Calculated properties

Compound & Space group & System & Functional & Remark & Result \\
\hline
A15 Ti3Ir & Pm-3n & Zn-on-Ir substitution (Zn_Ir), site fraction 1/8 & r2SCAN meta-GGA & - & a-axis length 5.003 Å; ⟨d⟩ from the doped site to its 12 NNs 2.838 Å; volume change per atom 0.432 % \\
ordered Cd0.25Hg0.5Zn0.25S (100) & I-42m & 5.7 Å thick layer & r2SCAN meta-GGA & - & ionisation energy 6.36 eV \\
strontium arsenide & Immm & - & PET-OMAD-S (machine-learned potential) & - & volume per atom 39.3 A^3/atom \\
Ni5AsTe2 & - & Bi-on-As substitution (Bi_As) in a sheet, site fraction 1/4 & r2SCAN+rVV10+SOC & - & calculated energy of the lowest unoccupied state relative to the highest occupied state 0.000 eV \\
WCoPt2 & I4/mmm & (100) surface, 3.8 Å film & GGA-PBEsol & - & vacuum work function 5.37 eV \\
CaCu2GaGe (010) & Imm2 & 12.2 Å thick layer & r2SCAN meta-GGA & - & vacuum work function 3.70 eV \\
K2CdSnS4 (100) & I-4 & 18.1 Å thick layer & vdW-DF2 & doubtful: it includes the strain energy of another functional's geometry & surface formation energy 0.29 J/m² \\
CuI2O6 & P2_1/m & neutral native Cu interstitial (Cu_i), 36-atom simulation cell & r2SCAN+rVV10 & - & cell spin magnetic moment 3 Bohr magnetons; maximum local spin moment 0.571 Bohr magnetons \\
W2Fe3P & P63/mmc & (10-10) surface, 8.2 Å film & r2SCAN meta-GGA & - & calculated E_gap 0.00 eV \\
MgYAl & P31m & Ga-on-Al substitution (Ga_Al) (next to 3 Mg and 6 Y), site fraction 1/9 & SCAN+rVV10 & doubtful: it includes the strain energy of another functional's geometry & substitution energy E_sub -0.64 eV \\
KBiO2 & C2/c & (100) surface, 9.6 Å film & TPSS & doubtful: it includes the strain energy of another functional's geometry & surface formation energy 0.41 J/m² \\
Mn2Ga2Sn & - & film, in (0001) orientation,, film thickness ~15 Å, plane indexed on the ordered lattice, Al replacing the outermost Ga atoms & vdW-DF2 & - & D(E) averaged from about 0.2 eV below to about 0.2 eV above EF 0.749 states/eV per atom; electron spin polarization in an energy window around EF -23.12 %; maximum local spin moment 2.550 Bohr magnetons \\
AsP & P2_1/m & Si-on-As substitution (Si_As), site fraction 1/16 & r2SCAN+D3(BJ) & doubtful: it includes the strain energy of another functional's geometry & substitution energy E_sub 0.42 eV \\
NaMg2InSe4 (100) & I-42m & 12.5 Å thick layer & BEEF-vdW & - & calculated minimum direct energy gap 1.257 eV \\
SrAu3In3 & Pmmn & neutral Au-site vacancy (V_Au) (7-fold site), 28-atom simulation cell & SCAN+rVV10 & doubtful & D(E) averaged from about 0.4 eV below to about 0.4 eV above EF 0.383 states/eV per atom \\
Co5Si (110) & P4/mmm & 3.6 Å thick layer & HISS & - & calculated E_gap 0.00 eV \\